Calculated properties

formula  space group  functional  maximum long-time d-shell magnetic moment in the paramagnetic phase [Bohr magnetons]  largest instantaneous d-shell magnetic moment [Bohr magnetons]
Fe6GaCd  #123  PBEsol+DMFT  2.197  2.528